First-principles data

[r²SCAN] Al6PAs5 (space group R3) (remark: doubtful): effective mass of electrons = 0.31 m0
[r²SCAN] Zn2InAsN4 (space group Pmn21): effective mass of electrons = 0.15 m0
[r2SCAN+rVV10] MoO3-II (space group P21/m) (remark: doubtful): effective mass of electrons = 1.07 m0
[MS1] Y2ScIn3Se6 (space group C2/m) (remark: doubtful): effective mass of electrons = 1.32 m0
[GGA-PBEsol] Ga8AlInAs2P8 (space group C2): effective mass of electrons = 0.16 m0
[HISS] InGaSTe (space group R3m), 2D form, N = 3 layers: effective mass of electrons = 0.20 m0
[r²SCAN] cotunnite-type CaH2: effective mass of electrons = 0.73 m0
[LDA] BiSbSSe2 (space group Cm): effective mass of electrons = 0.23 m0
[r²SCAN] Ba2Zr3O8 (space group C2/m): effective mass of electrons = 1.37 m0
[MS-PBEl] FrInO2 (space group I-42d): effective mass of electrons = 0.28 m0
[r2SCAN+SOC] MgPb4S4Se (space group C2/m): effective mass of electrons = 0.24 m0
[PBEsol+D3] Al2GeTe (space group I-42d) (remark: doubtful): effective mass of electrons = 0.32 m0